Calculated properties

At the PET-OMAD-S (machine-learned potential) level, HfRuPtSi2 (space group I-4m2) shows a bulk modulus of 200 GPa.